## FeBr2 (ferrous bromide), atomically thin sheet
MS2 results
magnetic moment per atom: 1.33 μB per atom

## LaMn4Al8 (I4/mmm), -2.25% biaxial strain in the (001) plane
DFT-LDA results
magnetic moment per atom: 0.68 μB per atom

## TiMn5Sn2 (Amm2, No. 38)
RPBE results
remark: doubtful
magnetic moment per atom: 1.24 μB per atom

## CrTaTe4 (P2/m)
DFT (r2SCAN) results
magnetic moment per atom: 0.46 μB per atom

## Ru4Co3 (R-3m, No. 166)
DFT (PBEsol) results
magnetic moment per atom: 0.35 μB per atom

## Mg2MnPt5B2 (P4/mbm, No. 127)
DFT (PBE) results
magnetic moment per atom: 0.43 μB per atom

## CoAgAl (F-43m, No. 216)
DFT (r2SCAN) results
remark: not the ground state
magnetic moment per atom: 0.61 μB per atom

## Ti3Cr2N5 (C2/m, No. 12), under biaxial strain of +0.8% in the (010) plane
DFT (PBE) results
magnetic moment per atom: 0.42 μB per atom

## CdFeC2O6 (R-3, No. 148)
hybrid DFT (HSE06) results
magnetic moment per atom: 0.40 μB per atom

## TiBr3, sheet
HSEsol results
magnetic moment per atom: 0.25 μB per atom

## V2MoN3 (Immm, No. 71), at the lattice parameters of Ti2MoN3
DFT (r2SCAN) results
remark: doubtful
magnetic moment per atom: 0.33 μB per atom

## VWSSe3 (P3m1, No. 156)
optB86b-vdW results
magnetic moment per atom: 0.14 μB per atom

## PbVGe2 (P-4m2, No. 115), at the lattice parameters of PbSiGe2
optB86b-vdW results
magnetic moment per atom: 0.16 μB per atom

## MnS2 (manganese disulfide) (Fd-3m, No. 227), ε_[111] = +0.75%, uniaxial
DFT (PBE) results
magnetic moment per atom: 0.96 μB per atom

## Ba3TiMn2O9 (Cmm2, No. 35)
PBE+U results
magnetic moment per atom: 0.41 μB per atom

## VHfZrNbO8 (I-4, No. 82), at 4.5 gigapascals
HSEsol results
magnetic moment per atom: 0.17 μB per atom

## Li2MgNi (P-43m, No. 215)
DFT (PBE) results
magnetic moment per atom: 0.00 μB per atom

## FePdNi (Imm2, No. 44)
BLYP results
magnetic moment per atom: 1.29 μB per atom

## Zr2Ni2ZnGe (Amm2, No. 38), ε_[010] = +1%, uniaxial
DFT (PBE) results
magnetic moment per atom: 0.15 μB per atom

## WCrN2 (P3m1), on the lattice of WMoN2
DFT-LDA results
magnetic moment per atom: 0.41 μB per atom

## BaSrCoNiO5 (Pmmm, No. 47), -4.5% (100) biaxial strain, out-of-plane dimension fixed
DFT (PBE) results
magnetic moment per atom: 0.41 μB per atom

## MnFePtNi9 (Amm2, No. 38), +2.4% (001) biaxial strain, out-of-plane dimension fixed
DFT (PBEsol) results
magnetic moment per atom: 1.02 μB per atom

## VSeTe, atomically thin sheet
DFT-LDA results
magnetic moment per atom: 0.18 μB per atom

## FeNi7 (Cmmm), -2.4% uniaxial strain along [001]
DFT (PBEsol) results
magnetic moment per atom: 0.86 μB per atom

## BaCrSb2 (I4/mmm, No. 139), at 6 gigapascals
DFT (PBEsol) results
magnetic moment per atom: 0.00 μB per atom

## Mn2GaAl2Ge (P4mm, No. 99)
DFT (PBEsol) results
magnetic moment per atom: 0.65 μB per atom

## B20 manganese monosilicide (P2_13, No. 198)
DFT (PBE) results
magnetic moment per atom: 0.49 μB per atom
observed: saturation moment per atom 0.2 μB (below Curie temperature)

## CoCu (P6_3/mmc, No. 194)
r2SCAN+rVV10 results
magnetic moment per atom: 0.91 μB per atom

## NaKCoF4 (I4mm, No. 107)
vdW-DF results
magnetic moment per atom: 0.43 μB per atom

## NaCoZr2F11 (C2/m, No. 12)
DFT (r2SCAN) results
magnetic moment per atom: 0.20 μB per atom

## NaCrO2 (sodium chromite) (C2/m, No. 12), at the lattice parameters of CuCrO2
LDA+U results
magnetic moment per atom: 0.00 μB per atom

## Na2FeO3 (Cmc2_1, No. 36), +1% (001) biaxial strain, out-of-plane dimension fixed
revTPSS results
magnetic moment per atom: 0.00 μB per atom